DFT results

| Compound | Symmetry | Case | Theory | Remark | Result | observed |
|---|---|---|---|---|---|---|
| RuCu6Pd2 | Immm | - | PET-OMat-S (machine-learned potential) | - | lowest ω_opt(Γ) (< 0 if imaginary) 39.60 cm-1 | - |
| YIn4 | P2_1/m, monoclinic | - | DFT (PBEsol) | - | lowest ω_opt(Γ) (< 0 if imaginary) 29.96 cm-1 | - |
| Ag2InBiI6 | R3, rhombohedral | - | r2SCAN meta-GGA | - | lowest ω_opt(Γ) (< 0 if imaginary) 17.83 cm-1; average electronic part of the relative permittivity 5.844; mean long-wavelength refractive index 2.417 | - |
| carbon diselenide | Cmce, orthorhombic | - | HSE06+D3 | - | lowest ω_opt(Γ) (< 0 if imaginary) 19.44 cm-1 | - |
| KCNS | Pbcm | +3% uniaxial strain along [100] | DFT (PBEsol) | - | lowest ω_opt(Γ) (< 0 if imaginary) 59.15 cm-1; average electronic part of the relative permittivity 2.932; mean long-wavelength refractive index 1.712 | unstrained KCNS (Pbcm): refractive index 1.66 (at 589 nm) |
| Pd7In | I4/mmm, tetragonal | - | GFN1-xTB (tight binding) | - | lowest ω_opt(Γ) (< 0 if imaginary) 75.91 cm-1 | - |
| ordered K0.5Na0.5NbO3 | Pmm2, orthorhombic | - | MACE-MPA-0 (machine-learned potential) | - | lowest ω_opt(Γ) (< 0 if imaginary) 47.93 cm-1 | - |
| CuAu-ordered InGaP2 | P-4m2 | +1.2% biaxial strain in the (001) plane | DFT (PBEsol) | - | lowest ω_opt(Γ) (< 0 if imaginary) 80.16 cm-1 | - |
| SrPbCu2As2 | P-3m1, trigonal | - | PET-MAD-S 1.6 (machine-learned potential) | - | lowest ω_opt(Γ) (< 0 if imaginary) 37.71 cm-1 | - |
| Pd3Ni5 | Cmmm, orthorhombic | - | EAM (force field) | - | lowest ω_opt(Γ) (< 0 if imaginary) 85.93 cm-1 | - |
| ScSnCl5 | Immm, orthorhombic | - | PET-MAD-S 1.6 (machine-learned potential) | - | lowest ω_opt(Γ) (< 0 if imaginary) -71.82 cm-1 | - |
| beta-krypton difluoride | - | at p = 2 GPa | HSE06+D3 | - | lowest ω_opt(Γ) (< 0 if imaginary) 45.48 cm-1 | - |
| C4H11NO2 | P2_1/c, monoclinic | at p = 3 GPa | rVV10 | - | lowest ω_opt(Γ) (< 0 if imaginary) 71.10 cm-1 | - |
| double perovskite barium calcium tungstate | Fm-3m, cubic | - | r2SCAN meta-GGA | - | lowest ω_opt(Γ) (< 0 if imaginary) -81.83 cm-1 | - |
| UCd2O5 | C2/c, monoclinic | (001)-plane biaxial strain: +1% | DFT (PBEsol) | - | lowest ω_opt(Γ) (< 0 if imaginary) 42.51 cm-1; average electronic part of the relative permittivity 5.034; mean long-wavelength refractive index 2.244 | - |
| CuNi2Sn | P4/mmm, tetragonal | - | PET-OMat-S (machine-learned potential) | - | lowest ω_opt(Γ) (< 0 if imaginary) 128.3 cm-1 | - |
| RuRhCo2Al4 | I4/mmm, tetragonal | - | DFT (PBEsol) | - | lowest ω_opt(Γ) (< 0 if imaginary) 178.4 cm-1 | - |
| Ti3NbNi2 | P4/mmm, tetragonal | - | DFT (PBEsol) | - | lowest ω_opt(Γ) (< 0 if imaginary) 96.30 cm-1 | - |
| BeHgCuSe3 | Imm2, orthorhombic | - | PET-OMat-S (machine-learned potential) | - | lowest ω_opt(Γ) (< 0 if imaginary) 35.89 cm-1 | - |
| ordered Sc0.2Al0.4Ga0.4N | Imm2, orthorhombic | - | PET-OMAD-S (machine-learned potential) | - | lowest ω_opt(Γ) (< 0 if imaginary) 110.5 cm-1 | - |
| Ca2ZnSi | Fm-3m, cubic | - | PET-OMat-S (machine-learned potential) | - | lowest ω_opt(Γ) (< 0 if imaginary) 100.9 cm-1 | - |
| Mg4Bi3SbO14 | C2/m, monoclinic | - | SevenNet-l3i5 (machine-learned potential) | - | lowest ω_opt(Γ) (< 0 if imaginary) -144.1 cm-1 | - |
| IrNi4 | Immm, orthorhombic | - | PET-OMat-S (machine-learned potential) | - | lowest ω_opt(Γ) (< 0 if imaginary) 101.3 cm-1 | - |
| LaIr2In2 | I4/mmm, tetragonal | - | HSE06 hybrid DFT | - | lowest ω_opt(Γ) (< 0 if imaginary) 35.47 cm-1 | - |
| Sc3As2Se | P-3m1 | - | DFT (PBEsol) | - | lowest ω_opt(Γ) (< 0 if imaginary) 117.6 cm-1 | - |
| Ti2Nb3CrN6 | P3m1, trigonal | - | MACE-MPA-0 (machine-learned potential) | - | lowest ω_opt(Γ) (< 0 if imaginary) 75.37 cm-1 | - |
| AuCu3-type YSn3 | - | - | DFT (PBEsol) | - | lowest ω_opt(Γ) (< 0 if imaginary) 76.71 cm-1 | - |
| Sr2PtAuIn12 | I4/mmm, tetragonal | - | DFT (PBEsol) | - | lowest ω_opt(Γ) (< 0 if imaginary) 32.64 cm-1 | - |
| ZrTa3C2 | C2/m, monoclinic | - | PET-MAD-S 1.6 (machine-learned potential) | - | lowest ω_opt(Γ) (< 0 if imaginary) 107.6 cm-1 | - |
| Pt5Au3 | R-3m, rhombohedral | - | EAM (force field) | - | lowest ω_opt(Γ) (< 0 if imaginary) 47.14 cm-1 | - |
| Ta4Pd3Pt | Fmm2, orthorhombic | - | EAM (force field) | doubtful: it relaxed to a cell whose proportions differ from the given one's by over 8% | lowest ω_opt(Γ) (< 0 if imaginary) -64.46 cm-1 | - |
| Cu7Sb | Fm-3m, cubic | - | GFN1-xTB (tight binding) | - | lowest ω_opt(Γ) (< 0 if imaginary) 63.85 cm-1 | - |